Computed values

RhPdO2 [R-3m] by PET-OMat-S (machine-learned potential) -> wavenumber of the lowest-lying optical phonon at the Brillouin zone centre (negative if imaginary) 133.4 1/cm
Ta3Cr2 [I4/mmm], on the lattice of Ta3Mo2 by r²SCAN -> wavenumber of the lowest-lying optical phonon at the Brillouin zone centre (negative if imaginary) 30.41 1/cm
Ta2VMo2 [R-3m] by HSE -> wavenumber of the lowest-lying optical phonon at the Brillouin zone centre (negative if imaginary) 152.1 1/cm
CuAl2-type In$_2$Cu, [001], [100] shear strain component = +4.5% by MACE-MPA-0 (machine-learned potential) -> wavenumber of the lowest-lying optical phonon at the Brillouin zone centre (negative if imaginary) 60.61 1/cm
rhombohedral ordered Si$_{0.5}$Ge$_{0.125}$Sn$_{0.375}$ [R3m, rhombohedral], -1% equibiaxial strain in (0001) by GGA-PBEsol -> wavenumber of the lowest-lying optical phonon at the Brillouin zone centre (negative if imaginary) 31.59 1/cm
rock-salt InAs [Fm-3m], -1.5% uniaxial strain along [110] by PET-MAD-S 1.6 (machine-learned potential) -> wavenumber of the lowest-lying optical phonon at the Brillouin zone centre (negative if imaginary) 105.3 1/cm
rhombohedral NaBe$_4$P$_3$ [R$\bar{3}$m, rhombohedral] by PET-OMat-S (machine-learned potential) -> wavenumber of the lowest-lying optical phonon at the Brillouin zone centre (negative if imaginary) 118.8 1/cm, κ$_l$,avg (300 K) 6.369 W/(m·K), 300 K lattice thermal conductivity (LTC) transverse to the c axis 8.293 W/(m·K), lattice contribution to the c-axis thermal conductivity at 300 K 2.521 W/(m·K), lattice thermal conductivity (κ$_{xx}$ + κ$_{yy}$ + κ$_{zz}$)/3 at 300 K with one isotope per element 6.369 W/(m·K)
CdPbTeO6 [P312] by GGA-PBEsol -> wavenumber of the lowest-lying optical phonon at the Brillouin zone centre (negative if imaginary) 66.80 1/cm